Q: What does PET-MAD-S 1.6 (machine-learned potential) give for HgPb2S6Sn3 in C2/m, no. 12?
A: The lowest optical-branch frequency at the BZ center (negative for an imaginary mode) is 28.06 cm-1.